{"compound": "monoclinic SrMnSi2O6", "space_group": "C2/c", "method": "r2SCAN+U", "atomic volume [Å3/atom]": 12.1}
{"compound": "2H-WTe2", "space_group": "P63/mmc", "method": "r2SCAN+rVV10", "mass density [g/cm^3]": 9.46, "ΔE vs. competing phases [meV atom⁻¹]": 30, "crystal binding energy relative to isolated atoms [eV per atom]": 4.55, "expt.": "WTe2 (orthorhombic, Pmn21): density = 9.44 g/cm³"}
{"compound": "tetragonal RuB4 (ruthenium tetraboride)", "space_group": "P42/nmc", "method": "r²SCAN", "atomic volume [Å3/atom]": 7.8}
{"compound": "orthorhombic Mo3Al4B2", "space_group": "Cmcm", "method": "r²SCAN", "atomic volume [Å3/atom]": 12.9}
{"compound": "trigonal BaCa2P2", "space_group": "P-3m1", "method": "HSE", "calculated minimum direct band gap [eV]": 2.25}
{"compound": "monoclinic NiSnSb2S6", "space_group": "P21/c", "method": "r2SCAN+rVV10", "calculated electronic band gap [eV]": 0.93}
{"compound": "tetragonal Mn2Ti7Nb2N9", "space_group": "I4/mmm", "method": "r²SCAN", "elastic shear modulus [GPa]": 162, "E [GPa]": 400}
{"compound": "triclinic K4LiSn2N3", "space_group": "P1", "method": "r²SCAN", "atomic volume [Å3/atom]": 29.3}
{"compound": "rhombohedral AgSnTe2", "space_group": "R-3m", "method": "r2SCAN+rVV10", "elastic shear modulus [GPa]": 27, "E [GPa]": 71}
{"compound": "Cs2ZnSb2Te5", "space_group": "P21/m", "method": "HSEsol", "atomic volume [Å3/atom]": 37.0}
{"compound": "orthorhombic Mg4Ni2MnO8", "space_group": "Pmmn", "method": "r2SCAN+U", "mass density [g/cm^3]": 4.52}
{"compound": "monoclinic Bi2NbO5", "space_group": "P2", "method": "r2SCAN+rVV10", "atomic volume [Å3/atom]": 15.2}
{"compound": "monoclinic FeAl2Si2", "space_group": "C2/m", "system": "(001) surface", "method": "r²SCAN", "surface formation energy [J/m2]": 0.85}
{"compound": "monoclinic Ba4CaGe", "space_group": "Cm", "method": "r²SCAN", "remark": "the magnetic order is undecided", "largest site-resolved magnetic moment [μB]": 0.19, "magnetization [T]": 0.02, "unsigned degree of spin polarisation at E_F [%]": 48, "lowest energy among non-FM spin configurations, referenced to FM [meV per magnetic atom]": -3}
{"compound": "tetragonal Cu9Ta10F60", "space_group": "I4/m", "system": "element: Cu", "method": "r2SCAN+U+V", "average linear-response Hubbard U (r2SCAN) [eV]": 7.09, "average metal–ligand intersite Hubbard V from linear response (r2SCAN) [eV]": 0.90}
{"compound": "Bi2SiTe5", "space_group": "P-1", "method": "r2SCAN+rVV10", "E_form [eV per atom]": -0.18}
{"compound": "Ca5CAs2", "space_group": "P21/c", "method": "r2SCAN+rVV10", "mass density [g/cm^3]": 3.03, "ΔE vs. competing phases [meV atom⁻¹]": 64, "crystal binding energy relative to isolated atoms [eV per atom]": 3.99}
{"compound": "tetragonal NiAlSb", "space_group": "P4/nmm", "method": "r2SCAN+rVV10", "calculated electronic band gap [eV]": 0.00}
{"compound": "trigonal MgBe2P2", "space_group": "P-3m1", "method": "diffusion Monte Carlo on cohesion (with LDA's fixed nodes, against r2SCAN)", "DMC correction to the cohesive energy [eV per atom]": -0.26}
{"compound": "TiCu3Au2", "space_group": "Cmce", "method": "r²SCAN", "atomic volume [Å3/atom]": 14.2}
{"compound": "orthorhombic SrLa2ZnO5", "space_group": "Ccce", "method": "r²SCAN", "E_form [eV per atom]": -3.04}
{"compound": "monoclinic Sc2Te2Se", "space_group": "C2/c", "method": "r2SCAN+rVV10", "atomic volume [Å3/atom]": 28.0}
{"compound": "rhombohedral Al2C", "space_group": "R-3", "method": "r²SCAN", "net magnetization [μB/atom]": 0.00}
{"compound": "orthorhombic InSnSiN3", "space_group": "Pnma", "method": "r2SCAN+rVV10", "net magnetization [μB/atom]": 0.00}